Relaxed structures from a DFT study of C2H5 adsorbed on Mo(110) precovered with 2.9 (CH3)3CN per nm²

They can include metastable forms and reference structures, such as a clean host or a free molecule. Learned potentials proposed many of the starting structures, and made any amorphous part.

A slab (C22H50Mo100N5), relaxed in rev-vdW-DF2 with the first 50 atoms held:
177
Lattice="13.6343 0 0 -4.5448 12.8545 0 0 0 25" pbc="T T F"
Mo 0 0 6
Mo 2.727 0 6
Mo 5.454 0 6
Mo 8.181 0 6
Mo 10.907 0 6
Mo -0.909 2.571 6
Mo 1.818 2.571 6
Mo 4.545 2.571 6
Mo 7.272 2.571 6
Mo 9.998 2.571 6
Mo -1.818 5.142 6
Mo 0.909 5.142 6
Mo 3.636 5.142 6
Mo 6.363 5.142 6
Mo 9.089 5.142 6
Mo -2.727 7.713 6
Mo 0 7.713 6
Mo 2.727 7.713 6
Mo 5.454 7.713 6
Mo 8.181 7.713 6
Mo -3.636 10.284 6
Mo -0.909 10.284 6
Mo 1.818 10.284 6
Mo 4.545 10.284 6
Mo 7.272 10.284 6
Mo 0.909 1.286 8.226
Mo 3.636 1.286 8.226
Mo 6.363 1.286 8.226
Mo 9.089 1.286 8.226
Mo 11.816 1.286 8.226
Mo 0 3.856 8.226
Mo 2.727 3.856 8.226
Mo 5.454 3.856 8.226
Mo 8.181 3.856 8.226
Mo 10.907 3.856 8.226
Mo -0.909 6.427 8.226
Mo 1.818 6.427 8.226
Mo 4.545 6.427 8.226
Mo 7.272 6.427 8.226
Mo 9.999 6.427 8.226
Mo -1.818 8.998 8.226
Mo 0.909 8.998 8.226
Mo 3.636 8.998 8.226
Mo 6.363 8.998 8.226
Mo 9.089 8.998 8.226
Mo -2.727 11.569 8.226
Mo 0 11.569 8.226
Mo 2.727 11.569 8.226
Mo 5.454 11.569 8.226
Mo 8.181 11.569 8.226
Mo 5.456 0.008 10.444
Mo 10.922 0.022 10.434
Mo 13.626 0.007 10.441
Mo 7.242 2.571 10.432
Mo 12.709 2.552 10.443
Mo 6.367 5.156 10.445
Mo -2.725 7.712 10.391
Mo 2.719 7.728 10.396
Mo 1.821 2.571 10.482
Mo 4.545 2.571 10.483
Mo 9.989 2.575 10.464
Mo -1.819 5.143 10.481
Mo 0.912 5.119 10.473
Mo 3.64 5.146 10.479
Mo 9.086 5.134 10.463
Mo -0.003 7.714 10.472
Mo 5.449 7.713 10.464
Mo 8.194 7.71 10.459
Mo -0.917 10.297 10.475
Mo 1.814 10.29 10.482
Mo 4.56 10.29 10.472
Mo 7.262 10.282 10.456
Mo 9.994 10.276 10.46
Mo -1.828 12.852 10.454
Mo 3.65 12.852 10.451
Mo 9.075 1.259 12.543
Mo 0.923 1.259 12.613
Mo 6.391 1.251 12.616
Mo -0.026 3.894 12.637
Mo 8.182 3.878 12.618
Mo 10.948 3.866 12.649
Mo 4.537 6.41 12.577
Mo -0.969 6.513 12.595
Mo 1.846 6.477 12.636
Mo 7.196 6.459 12.6
Mo 10.007 6.456 12.638
Mo 0.996 8.944 12.614
Mo -1.85 8.969 12.641
Mo 6.385 8.974 12.649
Mo 9.075 8.998 12.578
Mo 5.423 11.542 12.628
Mo -2.726 11.575 12.621
Mo 2.619 11.606 12.605
Mo 8.205 11.586 12.591
Mo 3.629 1.32 12.667
Mo 11.801 1.288 12.672
Mo 5.46 3.846 12.674
Mo 2.686 3.888 12.681
Mo 3.615 8.988 12.651
Mo -0.015 11.535 12.67
N 1.312 4.918 13.938
N 9.543 4.867 13.928
N 5.018 9.929 13.938
N -1.418 10.557 13.943
N 5.088 2.202 13.958
C 12.977 0.403 14.388
H 11.158 1.709 14.628
H 8.484 12.154 14.64
H 0.361 0.788 14.693
H 7.287 5.671 15.102
H -0.638 6.307 15.056
C 11.896 1.063 15.232
C 5.195 2.19 15.449
H 8.417 3.036 15.441
H -0.565 3.717 15.441
C 9.362 5.003 15.407
C 1.121 5.08 15.411
H 8.46 6.982 15.414
H 0.849 7.239 15.403
H -3.002 8.856 15.411
C 4.922 9.95 15.428
C -1.519 10.45 15.434
H 3.053 11.063 15.412
H 6.049 0.183 15.516
H 7.26 1.467 15.457
H -1.312 8.287 15.497
H 3.259 8.539 15.506
H 4.504 12.095 15.53
H -2.392 12.459 15.508
H 6.596 3.823 15.591
H 4.915 4.357 15.553
H 10.83 6.59 15.593
H 4.871 7.778 15.617
H 11.252 0.327 15.732
H 3.034 2.359 15.663
C 8.184 5.952 15.69
H 3.043 6.067 15.653
C 0.284 6.331 15.671
H 6.951 9.206 15.717
H 0.573 9.922 15.695
H 6.831 10.977 15.673
H -3.563 11.126 15.665
H 3.664 0.708 15.768
H 0.996 2.938 15.791
C -2.008 9.06 15.845
H 0.254 11.667 15.771
C 6.282 1.193 15.878
C 5.589 3.583 15.943
H 11.473 4.954 15.888
C 4.274 8.651 15.928
C 4.06 11.142 15.864
C -2.553 11.464 15.944
C 3.862 1.748 16.05
H 12.305 1.768 15.969
H 10.097 3.049 15.995
C 9.153 3.612 16.018
C 0.399 3.845 15.963
C 10.611 5.612 16.042
C 6.33 10.063 16.026
H 3.05 4.335 16.071
C 2.464 5.256 16.12
C -0.14 10.683 16.055
H -0.026 6.398 16.727
H 7.901 5.939 16.755
H -2.087 8.992 16.944
H 6.369 1.166 16.977
H 5.586 3.629 17.045
H 0.208 3.948 17.044
H 4.196 8.655 17.027
H 3.944 11.168 16.96
H -2.509 11.547 17.042
H 8.815 3.681 17.064
H 10.462 5.749 17.127
H 6.281 10.085 17.127
H 3.878 1.816 17.15
H 2.304 5.501 17.183
H -0.189 10.628 17.154

A slab (C22H50Mo100N5), relaxed in rev-vdW-DF2 with the first 50 atoms held:
177
Lattice="13.6343 0 0 -4.5448 12.8545 0 0 0 25" pbc="T T F"
Mo 0 0 6
Mo 2.727 0 6
Mo 5.454 0 6
Mo 8.181 0 6
Mo 10.907 0 6
Mo -0.909 2.571 6
Mo 1.818 2.571 6
Mo 4.545 2.571 6
Mo 7.272 2.571 6
Mo 9.998 2.571 6
Mo -1.818 5.142 6
Mo 0.909 5.142 6
Mo 3.636 5.142 6
Mo 6.363 5.142 6
Mo 9.089 5.142 6
Mo -2.727 7.713 6
Mo 0 7.713 6
Mo 2.727 7.713 6
Mo 5.454 7.713 6
Mo 8.181 7.713 6
Mo -3.636 10.284 6
Mo -0.909 10.284 6
Mo 1.818 10.284 6
Mo 4.545 10.284 6
Mo 7.272 10.284 6
Mo 0.909 1.286 8.226
Mo 3.636 1.286 8.226
Mo 6.363 1.286 8.226
Mo 9.089 1.286 8.226
Mo 11.816 1.286 8.226
Mo 0 3.856 8.226
Mo 2.727 3.856 8.226
Mo 5.454 3.856 8.226
Mo 8.181 3.856 8.226
Mo 10.907 3.856 8.226
Mo -0.909 6.427 8.226
Mo 1.818 6.427 8.226
Mo 4.545 6.427 8.226
Mo 7.272 6.427 8.226
Mo 9.999 6.427 8.226
Mo -1.818 8.998 8.226
Mo 0.909 8.998 8.226
Mo 3.636 8.998 8.226
Mo 6.363 8.998 8.226
Mo 9.089 8.998 8.226
Mo -2.727 11.569 8.226
Mo 0 11.569 8.226
Mo 2.727 11.569 8.226
Mo 5.454 11.569 8.226
Mo 8.181 11.569 8.226
Mo 5.459 0.013 10.438
Mo 10.924 0.02 10.437
Mo 13.631 0.002 10.446
Mo 12.708 2.549 10.441
Mo 7.242 2.571 10.433
Mo 6.367 5.158 10.441
Mo 2.718 7.728 10.397
Mo 10.907 7.708 10.392
Mo -1.828 12.847 10.448
Mo 8.192 -0.001 10.456
Mo 1.817 2.572 10.478
Mo 4.542 2.575 10.475
Mo 9.991 2.573 10.466
Mo 0.91 5.119 10.474
Mo 3.636 5.146 10.481
Mo 9.087 5.133 10.464
Mo 11.815 5.142 10.484
Mo -0.002 7.714 10.474
Mo 5.449 7.714 10.464
Mo 8.194 7.709 10.462
Mo -0.917 10.294 10.47
Mo 1.815 10.29 10.484
Mo 4.56 10.29 10.472
Mo 7.264 10.281 10.458
Mo 9.995 10.274 10.463
Mo 9.073 1.254 12.55
Mo 0.92 1.248 12.605
Mo 3.621 1.306 12.635
Mo 6.385 1.261 12.628
Mo -0.023 3.885 12.635
Mo 8.172 3.866 12.609
Mo 4.537 6.41 12.578
Mo 9.997 6.438 12.649
Mo -0.978 6.512 12.604
Mo 1.846 6.476 12.637
Mo 7.192 6.456 12.601
Mo 0.997 8.947 12.621
Mo -1.851 8.962 12.63
Mo 9.078 8.993 12.582
Mo 5.429 11.545 12.627
Mo -2.709 11.562 12.636
Mo 2.62 11.62 12.611
Mo 8.215 11.58 12.598
Mo 11.805 1.281 12.678
Mo 2.679 3.893 12.688
Mo 5.451 3.855 12.662
Mo 10.948 3.853 12.651
Mo 3.615 8.992 12.651
Mo 6.382 8.975 12.651
Mo -0.002 11.546 12.658
N 5.041 2.229 13.933
N 9.538 4.834 13.931
N 1.29 4.921 13.947
N 5.016 9.939 13.937
N -1.347 10.543 13.938
C 13.006 0.391 14.394
H 11.183 1.685 14.65
H 8.533 12.141 14.649
H 0.388 0.79 14.688
H -0.841 6.14 14.924
H 7.219 5.554 15.057
C 11.924 1.04 15.247
H 0.55 7.243 15.232
H -1.871 8.21 15.209
H 8.34 2.915 15.318
H 0.549 9.224 15.322
H 3.01 1.236 15.368
C 4.945 2.244 15.42
H 2.935 2.993 15.358
C 9.288 4.897 15.404
C 1.031 5.138 15.405
H 8.377 6.868 15.425
C 4.924 9.976 15.427
C -1.338 10.314 15.417
H 3.111 11.181 15.404
H -0.566 3.686 15.474
H 4.995 4.423 15.519
C 0.063 6.312 15.55
H 3.197 8.652 15.516
H -3.261 9.283 15.512
H 4.607 12.14 15.519
H 5.389 0.122 15.574
H 2.802 6.366 15.639
H 4.769 7.812 15.629
H 11.288 0.295 15.744
H 6.813 1.165 15.737
C 8.097 5.831 15.674
H 6.914 9.138 15.719
H 0.732 10.947 15.699
H 6.883 10.912 15.659
H -2.905 11.787 15.748
C 3.47 2.139 15.795
H 6.567 3.637 15.756
H 10.721 6.485 15.767
C -2.204 9.1 15.77
H 10.002 2.915 15.926
H 1.015 3.001 15.902
C 9.055 3.475 15.942
C 4.216 8.715 15.935
C 0.102 10.066 15.882
C 4.121 11.21 15.857
C 5.746 1.071 15.996
H 12.333 1.74 15.989
C 5.501 3.556 15.976
C 0.378 3.888 16.007
H 11.378 4.837 15.975
C 6.337 10.028 16.022
H -1.249 12.392 16.037
C 10.5 5.474 16.134
C -1.91 11.529 16.148
H 3.027 4.703 16.222
C 2.312 5.527 16.155
H -0.292 6.428 16.587
H 7.784 5.798 16.731
H -2.135 8.875 16.847
H 3.321 2.143 16.889
H 8.687 3.499 16.98
H 4.14 8.728 17.035
H 0.136 9.819 16.956
H 4.005 11.245 16.952
H 5.652 1.036 17.093
H 5.367 3.605 17.07
H 0.155 4.04 17.076
H 6.292 10.061 17.122
H 10.3 5.531 17.216
H 2.063 5.845 17.18
H -2.017 11.311 17.223

A slab (C22H50Mo100N5), relaxed in rev-vdW-DF2 with the first 50 atoms held:
177
Lattice="13.6343 0 0 -4.5448 12.8545 0 0 0 25" pbc="T T F"
Mo 0 0 6
Mo 2.727 0 6
Mo 5.454 0 6
Mo 8.181 0 6
Mo 10.907 0 6
Mo -0.909 2.571 6
Mo 1.818 2.571 6
Mo 4.545 2.571 6
Mo 7.272 2.571 6
Mo 9.998 2.571 6
Mo -1.818 5.142 6
Mo 0.909 5.142 6
Mo 3.636 5.142 6
Mo 6.363 5.142 6
Mo 9.089 5.142 6
Mo -2.727 7.713 6
Mo 0 7.713 6
Mo 2.727 7.713 6
Mo 5.454 7.713 6
Mo 8.181 7.713 6
Mo -3.636 10.284 6
Mo -0.909 10.284 6
Mo 1.818 10.284 6
Mo 4.545 10.284 6
Mo 7.272 10.284 6
Mo 0.909 1.286 8.226
Mo 3.636 1.286 8.226
Mo 6.363 1.286 8.226
Mo 9.089 1.286 8.226
Mo 11.816 1.286 8.226
Mo 0 3.856 8.226
Mo 2.727 3.856 8.226
Mo 5.454 3.856 8.226
Mo 8.181 3.856 8.226
Mo 10.907 3.856 8.226
Mo -0.909 6.427 8.226
Mo 1.818 6.427 8.226
Mo 4.545 6.427 8.226
Mo 7.272 6.427 8.226
Mo 9.999 6.427 8.226
Mo -1.818 8.998 8.226
Mo 0.909 8.998 8.226
Mo 3.636 8.998 8.226
Mo 6.363 8.998 8.226
Mo 9.089 8.998 8.226
Mo -2.727 11.569 8.226
Mo 0 11.569 8.226
Mo 2.727 11.569 8.226
Mo 5.454 11.569 8.226
Mo 8.181 11.569 8.226
Mo 5.467 0.013 10.438
Mo 7.276 2.553 10.437
Mo 10 2.611 10.428
Mo 3.641 5.155 10.445
Mo -2.726 7.708 10.377
Mo 9.079 12.829 10.42
Mo 8.184 0.001 10.457
Mo 10.91 0.006 10.47
Mo -0.909 2.57 10.46
Mo 1.808 2.572 10.48
Mo 4.543 2.582 10.467
Mo 0.906 5.133 10.457
Mo 6.381 5.134 10.455
Mo 9.082 5.142 10.46
Mo -1.818 5.16 10.46
Mo 0 7.698 10.482
Mo 2.721 7.716 10.489
Mo 5.443 7.727 10.46
Mo 8.18 7.716 10.47
Mo -0.894 10.276 10.469
Mo 1.798 10.268 10.46
Mo 4.528 10.305 10.461
Mo 7.259 10.286 10.459
Mo 9.995 10.285 10.468
Mo -1.818 12.849 10.48
Mo 11.797 1.294 12.538
Mo 3.715 1.213 12.615
Mo 0.908 1.267 12.628
Mo 6.307 1.321 12.603
Mo 9.074 1.339 12.616
Mo 8.199 3.848 12.65
Mo 10.96 3.825 12.585
Mo -0.032 3.892 12.644
Mo 5.429 3.854 12.573
Mo -0.891 6.432 12.595
Mo 4.608 6.367 12.6
Mo 7.263 6.432 12.63
Mo 10.01 6.465 12.634
Mo -1.843 8.954 12.611
Mo 9.166 8.984 12.583
Mo 6.354 9.051 12.612
Mo -2.775 11.645 12.617
Mo 5.405 11.581 12.631
Mo 2.7 3.826 12.668
Mo 1.842 6.469 12.667
Mo 0.86 9.048 12.706
Mo 3.608 8.986 12.669
Mo 2.701 11.548 12.652
Mo -0.002 11.59 12.668
Mo 8.149 11.557 12.703
N 1.283 2.87 13.948
N 8.699 5.467 13.935
N -0.641 10.037 13.948
N 4.012 12.636 13.922
N 3.355 7.3 13.954
C 7.876 9.872 14.329
H 6.958 9.255 14.599
H 7.784 12.146 14.604
H 8.724 9.211 14.681
H 7.036 1.658 15.104
H -3.104 10.369 15.088
H -2.175 11.92 15.067
C 7.863 11.14 15.176
H 0.631 0.591 15.313
H 10.451 3.914 15.263
C 8.439 0.018 15.395
H 6.27 0.067 15.36
H 12.886 1.726 15.415
H 9.581 1.878 15.357
C 1.21 2.693 15.431
C 8.844 5.386 15.421
C 3.496 7.236 15.439
C -0.977 10.134 15.405
H 2.96 1.411 15.532
H 3.044 5.117 15.466
H 4.776 5.476 15.474
H 11.02 5.596 15.459
H 5.606 7.706 15.526
H -2.024 8.23 15.463
H 4.55 9.135 15.496
H 7.92 3.426 15.551
C -2.278 10.926 15.556
H 10.564 0.439 15.695
C 7.102 0.711 15.674
H 3.344 3.132 15.722
H -0.418 4.098 15.722
H 6.777 4.775 15.735
H 9.419 7.469 15.677
H 1.944 8.711 15.703
H 3.18 10.853 15.739
C 0.274 1.525 15.779
H 1.18 4.858 15.791
C 10.248 4.876 15.775
H 1.371 7.03 15.781
H 7.659 7.176 15.784
H 6.965 11.188 15.809
H 8.754 11.244 15.808
H 0.12 11.943 15.838
C 9.588 0.91 15.885
C 3.799 5.8 15.87
H -0.309 8.108 15.896
C 4.658 8.12 15.898
C 2.607 2.359 15.976
C 7.791 4.428 15.985
C 8.65 6.773 16.045
C -1.2 8.735 15.996
H 1.109 10.471 15.965
H 4.922 11.064 16.014
C 0.619 3.958 16.069
C 2.19 7.705 16.072
C 3.94 11.54 16.14
C 0.116 10.891 16.16
H -2.525 11.107 16.616
H 6.98 0.954 16.742
H 0.236 1.378 16.871
H 10.345 4.706 16.86
H 9.493 1.102 16.966
H 3.812 5.715 16.97
H 4.699 8.17 16.999
H 2.582 2.239 17.071
H 7.881 4.347 17.08
H 8.726 6.714 17.142
H -1.466 8.809 17.063
H 0.611 3.869 17.168
H 2.255 7.733 17.172
H -0.072 10.864 17.245
H 3.759 11.685 17.217
